Simulation summary

* W4TiC5 (No. 38): PBEsol ΔEf -0.20 eV per atom
* Au5Pt (No. 123): PBEsol cell volume per atom 16.6 Å³ per atom
* MnPd5P (No. 123): AM05 (remark: doubtful: it includes the strain energy of another functional's geometry) ΔEf -0.44 eV per atom
* Si4Se5SO2 (C2): r2SCAN+D3(BJ) mean electronic dielectric constant ε∞ 4.689, n∞ (orientational average) 2.165
* CaCuTeF (P4/nmm), +0.75% biaxial strain in the (001) plane: PBEsol+SOC lowest zone-center optical phonon frequency (negative if imaginary) 34.84 cm-1
* ZnSnS3 (No. 148): r²SCAN electron effective mass 0.19 m_e
* InGaSb2Se2 (Pm): HSE06+D3(BJ) cell volume per atom 29.4 Å³ per atom
* CaRuAs (No. 187): HSE06 density of states within about 0.2 eV of the Fermi energy 0.760 states/eV per atom
* ordered Mg0.5Cd0.5Te (No. 160): PBEsol lowest zone-center optical phonon frequency (negative if imaginary) 31.70 cm-1, directionally averaged lattice thermal conductivity κL at 300 K 5.208 W m⁻¹ K⁻¹, lattice thermal conductivity perpendicular to the c axis at 300 K 5.428 W m⁻¹ K⁻¹, κph ∥ c at 300 K 4.768 W m⁻¹ K⁻¹, average lattice thermal conductivity of the isotopically pure crystal at 300 K 5.312 W m⁻¹ K⁻¹
* SrCdSi (No. 194), at the lattice parameters of SrAgSi: r²SCAN (remark: doubtful) phonon-limited resistivity along the c axis at 300 K 279.9 μΩ cm, electron mean free path (EMFP) at 300 K 4.553 nm
* MgLuNi2P2 (No. 164), at the lattice parameters of MgLaNi2P2: WC density of states within about 0.2 eV of the Fermi energy 0.615 states/eV per atom
* La2Al2O2Se3S (Pmc21), on the lattice of La2Ga2O2Se3S: HSE06 mean NN distance 2.179 Å, average distance from the Al site to its 2 nearest neighbors 1.792 Å
* YMnRuGe2 (No. 22): LDA density of states within about 0.4 eV of the Fermi energy 0.538 states/eV per atom, spin polarization near the Fermi level -9.88 %, largest single-site spin moment (m_max) 2.618 μ_B
* Mg3N2 (P63/mmc), -0.75% biaxial strain in the (0001) plane: PBEsol lowest zone-center optical phonon frequency (negative if imaginary) 136.3 cm-1
* K2MgGeS4 (No. 121): r2SCAN+D3(BJ)-ATM lowest zone-center optical phonon frequency (negative if imaginary) 96.40 cm-1, mean electronic dielectric constant ε∞ 4.076, n∞ (orientational average) 2.019, extraordinary minus ordinary refractive index 0.121
* InGaSe2 (Cm): HSE06 ΔEf -0.57 eV per atom